Computed values

According to optB86b-vdW on r2SCAN geometries, vacancy-mediated Zr diffusion in Ti5Si3 (P63/mcm) (Ti-substitutional, in a pair with V_Ti, rich limits at Δμi = 0 or zero vacancy formation energy, whichever is reached first, without other compounds) (remark: the same calculation in r2SCAN missed its lab check; a structure wasn't relaxed in its final electronic state; diffusion in real samples may be far faster) has an activation energy of diffusion with equilibrium vacancies, Ti-rich of 5.60 eV and an activation energy of diffusion with equilibrium vacancies, Si-rich of 4.36 eV. According to optB88-vdW//rev-vdW-DF2, CH2CH on aluminum-terminated D0₂₃-structured ZrAl3(110) (remark: the same calculation in rev-vdW-DF2 missed its lab check) has a formation energy relative to CH4(g) and H2(g) of 1.83 eV. According to r2SCAN on HSE06 geometries, a Hg(C) center in cubic diamond (C) (charge 0, spin 1, about C2v symmetry, nucleus: C with 4 C at 1.51 to 1.55 Å, 4.61 Å from the atom with the most spin, mean of 4 alike) (remark: in a test radical the isotropic part was over 25% off the all-electron value) has a ¹³C Fermi contact term a of 9.61 MHz and a dipolar part of the ¹³C hyperfine interaction, (A∥ − A_iso)/2 of 1.28 MHz. At the DFT-r2SCAN level, cleavage fracture on a (100) plane decorated with Zr_Ti substitutional defects in TiN (Fm-3m) (Zr sheet, 2.79 per nm² or 1 per 4 primitive cells of the plane, charge-balanced cell, separation between atomic planes 2.12 Å apart, outermost atoms Ti and N on either side) shows an unrelaxed separation energy at an opening displacement of 0.25 Å of 0.446 J/m^2, an unrelaxed separation energy at an opening displacement of 0.38 Å of 0.824 J/m^2, an unrelaxed separation energy at an opening displacement of 0.45 Å of 1.032 J/m^2, an unrelaxed separation energy at an opening displacement of 0.65 Å of 1.586 J/m^2, an unrelaxed separation energy at an opening displacement of 0.9 Å of 2.136 J/m^2 and an unrelaxed separation energy at an opening displacement of 1.4 Å of 2.751 J/m^2. According to HISS, an As dangling bond (backed by two Ga and one Al) with S in place of the As near the interface of Al2O3 on As-terminated GaAs(001) (1.0 Å into the GaAs from interface 2, the lower As-terminated (001) face of GaAs against Al2O3) (remark: one site in one model; a metastable level in HSE06; the carrier is trapped on other atoms nearby; the same calculation in HSE06 missed its lab check) has an ε(+1/0) − E_VBM, GaAs of 0.33 eV. According to r2SCAN+rVV10, a C atom (in CF2; bonded to 2 F, and to F and Si of the surface) of reacted CF2 (turned into CF3 (with F from the slab, on Si)) on α-cristobalite SiO2(101) with 4.9 F per nm² (coverage 0.61 per nm²) (remark: other products may be lower) has an interatomic distance between bonded C and F atoms of 1.35 Å, a length of the C-F bond to the substrate of 1.36 Å, a length of the C-Si bond to the substrate of 1.91 Å and a height above the topmost non-hydrogen atom of the adsorbate-free surface of 0.3 Å. According to RPBE ΔSCF on r2SCAN+rVV10 geometries, a surface Ni atom (bonded to 4 Si, and to W of the adsorbate; 0.1 Å above the adsorbate-free surface's top heavy atom) beside intact adsorbed W(NtBu)2(NMe2)2 on clean NiSi(010) surface (indexed in Pnma with b as the shortest axis) (adsorption density 0.44 nm⁻²) (remark: its lab check passed, but had no case like this; the thin slab distorts; the surface is metastable, as it has a lower form; partly dissociated, with a bond stretched by over 18%; its calibration, in a metal, may not carry over) has a binding energy of the Ni 2p3/2 photoemission line (zero at the Fermi level, calibrated using one measured line) of 853.25 eV. At the RPBE//rev-vdW-DF2 level, atomic Ir adsorbed on Al/Ir-terminated IrAl(110) precovered with 5.9 Al(CH3) per nm² (surface cell area 1.02 nm²) (remark: the same calculation in rev-vdW-DF2 missed its lab check on clean surfaces) shows a formation energy referenced to solid Ir of -0.22 eV and a change in adsorption energy relative to the clean surface (positive = weaker binding) of -1.75 eV. According to PBE0-D3(BJ)/SMD//B3LYP-D4, Si nitride Si-N bond cleavage by H2F3⁻ (SiH(OH)2-NHSiH3 cluster, aqueous phase) (associative attack at 1 molar etchant, with 3 more water molecules included explicitly) (remark: this method missed its lab check; the change with temperature is unreliable; ωB97M-V's Si-N barriers are far below those from measured etch rates) has a log10 of the per-bond transition state theory rate in s⁻¹ at 80 °C in 1 M etchant of 4.2. According to LC-ωPBE-D3(BJ)/SMD//B3LYP-D4, the aqueous cleavage of the Si-H bond of Si(OH)-H on an edge of a ten-atom cage cut from silicon and capped with H, as on a (100) face (a cluster model of silicon) by OH⁻ with N(CH3)4⁺ (with 3 extra water molecules treated explicitly, 1 mol L⁻¹ preassembled etchant, via an associative pathway) (remark: this method missed its lab check) has a ΔG‡ at 25 °C (maximum rise in G from the reactants or any prior minimum) of 50.9 kJ/mol and a log10(k_Eyring/s⁻¹) per bond at 25 °C with 1 mol/L pre-associated etchant of 3.9. At the LC-ωPBE-D3(BJ)/SMD//B3LYP-D4 level, the aqueous reaction GeF3-OSi(OH)3 + F⁻ (Ge–O cleavage, Ge silicate cluster model) (associative attack at 1 molar etchant, with 3 more water molecules included explicitly) (remark: this method missed its lab check; no saddle was found, so a constrained structure stands in for it; in ωB97M-V/SMD it lies below a neighboring minimum, so is no barrier from that side) shows a ΔG_TS1 relative to the sum of the isolated reactants (Ge–F bond making, T = 25 °C) of 12.3 kJ/mol. At the DD-PBE0 on HSE06 geometries level, P on Ga's site in zinc-blende GaP (F-43m) (charge +1, spin 1/2, about C3v symmetry, nucleus: Ga with 4 P at 2.34 to 2.39 Å, 6.14 Å from the atom with the most spin, mean of 3 alike) (remark: the isotropic part lacks core polarization) shows a gallium-69 contact hyperfine constant of 45.6 MHz and a Ga-69 dipolar hyperfine constant A_dip (A∥ = A_iso + 2A_dip) of 2.45 MHz.